Computed values

Q: What does ωB97X-D3(BJ) give for the transition structure for the gas-phase conversion of CH3CH2SH and Si(NH2)4 into NH3 and Si(NH2)3(SCH2CH3) (singlet path; second reactant: a molecular model of an amino group; surface modeled: silicon nitride)?
A: The imaginary frequency ν‡ (absolute value) is 139 cm^-1 and the sum of Hirshfeld atomic charges Σq over the fragment from reactant 1 is -0.31 e.

Q: What does ωB97X-D3(BJ) give for the transition state of the gas-phase oxygen transfer MoCp2 + N2O → MoOCp2 + N2 (singlet path) (remark: spin-contaminated)?
A: The imaginary frequency ν‡ (absolute value) is 548 cm^-1, the length of the shorter additional bond between the reactants (Mo-N) is 2.19 Å, the bond order (Mayer) of the shorter extra molybdenum–nitrogen bond joining the two reactants is 0.53, the Mo···N separation in the longer of the additional bonds joining the reactants is 2.67 Å, the MBO(Mo–N) for the longer additional inter-reactant bond is 0.13 and the sum of Hirshfeld atomic charges Σq over the fragment from reactant 1 is 0.59 e.

Q: What does ωB97X-D3(BJ) give for the transition state for gas-phase oxidative addition of HCl to RhCl(PF3)2 to give RhHCl2(PF3)2 (singlet path)?
A: The imaginary frequency ν‡ (absolute value) is 811 cm^-1 and the sum of Hirshfeld atomic charges Σq over the fragment from reactant 1 is 0.10 e.

Task: estimate the ωB97X-D3(BJ) result for the saddle point for the gas-phase SiHCl3 + SiH2Cl2 → SiHCl2SiHCl2 + HCl silylation reaction (singlet path).
Answer: imaginary frequency ν‡ (absolute value) 1036 cm^-1, length of the additional Si-H bond between the two reactants 1.69 Å, Mayer bond order of the additional Si–H bond between the two reactants 0.29 and sum of Hirshfeld atomic charges Σq over the fragment from reactant 1 -0.12 e

Q: What does ωB97X-D3(BJ) give for the transition state for the gas-phase ligand-exchange reaction RhCl3 + BH3 → RhHCl2 + BH2Cl (singlet path, step 2 of 2)?
A: The imaginary frequency ν‡ (absolute value) is 67 cm^-1, the length of the additional Rh-B bond between the two reactants is 2.03 Å, the Mayer bond order of the additional Rh–B bond between the two reactants is 0.50, the length of the additional Rh-H bond between the two reactants is 1.86 Å, the Mayer bond order of the additional Rh–H bond between the two reactants is 0.24 and the sum of Hirshfeld atomic charges Σq over the fragment from reactant 1 is 0.02 e.

Q: What does ωB97X-D3(BJ) give for the activated complex of the bimolecular gas-phase abstraction in which HfI4 and SiH3 react to form HfI3 and SiH3I (doublet path)?
A: The imaginary frequency ν‡ (absolute value) is 19 cm^-1, the length of the additional Hf-Si bond between the two reactants is 2.67 Å, the Mayer bond order of the additional Hf–Si bond between the two reactants is 0.63, the length of the additional Hf-H bond between the two reactants is 1.95 Å, the Mayer bond order of the additional Hf–H bond between the two reactants is 0.47 and the sum of Hirshfeld atomic charges Σq over the fragment from reactant 1 is -0.11 e.

Q: What does ωB97X-D3(BJ) give for the transition state of the gas-phase ligand exchange Ir(acac)(CO)2 + Al(C2H5)3 → Ir(C2H5)(CO)2 + Al(C2H5)2(acac) (singlet path; acac: acetylacetonate)?
A: The imaginary frequency ν‡ (absolute value) is 108 cm^-1 and the sum of Hirshfeld atomic charges Σq over the fragment from reactant 1 is 0.23 e.

Q: What does ωB97X-D3(BJ) give for the transition state of the gas-phase ligand exchange MoO2Cl2 + SiH3N(CH3)2 → MoO2(N(CH3)2)Cl + SiH3Cl (singlet path)?
A: The imaginary frequency ν‡ (absolute value) is 72 cm^-1 and the sum of Hirshfeld atomic charges Σq over the fragment from reactant 1 is -0.04 e.